Computed values

Si₂₈B₆P₄O₇₅ glass (a borophosphosilicate with Si, B and P in the atomic proportions 14:3:2), reaction B-O + NH3 → B-NH2 + H-O of one molecule with one B-O bond, one site chosen for a low-lying TS, bond length 1.38 Å, attacked B neighbors: 3 O, leaving O neighbors: 1 B + 1 P, B–O–P angle: 140° by transition-state theory on r²SCAN+rVV10 (remark: not checked against measurements; the glass is a bond-switching model; other bonds change too; no tunnelling or back reaction) => common logarithm of the preexponential factor A in s⁻¹ (T = 25 °C, zero-point contribution included) 13.1, intrinsic rate constant at 400 °C with the molecule in place at the bond (log10 of the value in s⁻¹) 5.5, log10 per-bond rate (s⁻¹, equilibrated with 1 bar of gas, 400 °C) 3.2, common logarithm of the preexponential factor A in s⁻¹ (T = 400 °C, zero-point contribution included) 13.0, intrinsic rate constant at 900 °C with the molecule in place at the bond (log10 of the value in s⁻¹) 8.6, log10 per-bond rate (s⁻¹, equilibrated with 1 bar of gas, 900 °C) 3.8
amorphous organosilica (SiCOH) with a quarter of its siloxane linkages replaced by Si-CH₂-Si (represented by Si₃₂C₁₆O₄₈H₃₂), reaction Si-C + H2O → Si-OH + H-C of one molecule with one Si-C bond, for one 1.84 Å Si–C bond selected for low transition-state energy, attacked Si coordinated by 2 O and 2 C, leaving C by 2 H and 2 Si, at 105°, 113° and 122° to the breaking bond by transition-state theory on r²SCAN+rVV10 (remark: not checked against measurements; the glass is a bond-switching model; no tunnelling or back reaction) => common logarithm of the preexponential factor A in s⁻¹ (T = 25 °C, zero-point contribution included) 13.7, intrinsic rate constant at 400 °C with the molecule in place at the bond (log10 of the value in s⁻¹) -2.8, log10 per-bond rate (s⁻¹, equilibrated with 1 bar of gas, 400 °C) -7.3, common logarithm of the preexponential factor A in s⁻¹ (T = 400 °C, zero-point contribution included) 12.5, intrinsic rate constant at 900 °C with the molecule in place at the bond (log10 of the value in s⁻¹) 3.3, log10 per-bond rate (s⁻¹, equilibrated with 1 bar of gas, 900 °C) -2.1
PSG with a 1:8 P:Si atomic ratio (modeled as Si₃₂P₄O₇₄), reaction Si-O + NH3 → Si-NH2 + H-O of one molecule with one Si-O bond, one bond chosen as representative, 1.6 Å long, coordination 4 O at the attacked Si and 2 Si at the leaving O, angle at that O 161° by transition-state theory on r²SCAN+rVV10 (remark: not checked against measurements; the glass is a bond-switching model; the attacked bond doesn't fully break; no tunnelling or back reaction) => common logarithm of the preexponential factor A in s⁻¹ (T = 25 °C, zero-point contribution included) 11.2, intrinsic rate constant at 400 °C with the molecule in place at the bond (log10 of the value in s⁻¹) -7.2, log10 per-bond rate (s⁻¹, equilibrated with 1 bar of gas, 400 °C) -10.4, common logarithm of the preexponential factor A in s⁻¹ (T = 400 °C, zero-point contribution included) 10.7, intrinsic rate constant at 900 °C with the molecule in place at the bond (log10 of the value in s⁻¹) 0.2, log10 per-bond rate (s⁻¹, equilibrated with 1 bar of gas, 900 °C) -3.9
Al₂SiO₅ with an amorphous structure, reaction Al-O + HF → Al-F + H-O of one molecule with one Al-O bond, for one 1.8 Å bond chosen as representative, with 4 O around the Al under attack and 1 Si plus 2 Al around the leaving O, at 92° and 138° to the bond by transition-state theory on r²SCAN+rVV10 (remark: not checked against measurements; a learned potential made the glass; other bonds change too; rough, as the saddle's unstable mode wasn't resolved; no tunnelling or back reaction) => common logarithm of the preexponential factor A in s⁻¹ (T = 25 °C, zero-point contribution included) 13.4, common logarithm of the preexponential factor A in s⁻¹ (T = 400 °C, zero-point contribution included) 13.2, common logarithm of the preexponential factor A in s⁻¹ (T = 900 °C, zero-point contribution included) 13.1